Simulation summary

compound & space group & theory & result \\
\hline
HfVSi & Pnma & r2SCAN & L* 76; a* value 1; b* value 3; chroma in the CIE L*a*b* colour space 4 \\
C26H30Cu2N4O10 & P-1 & r²SCAN+rVV10 & rigidity modulus 7.8 GPa; E-modulus 20.5 GPa; transverse contraction ratio 0.32; crystal density 1.73 g/cc; K 15.1 GPa; universal anisotropy index A^U 4.8 \\